With HISS, we obtain for the (010) surface of K2CuNbSe4 [Fddd] (16.7 Å film) (remark: doubtful: it includes the strain energy of another functional's geometry) a surface energy per unit area of 0.21 J/m2.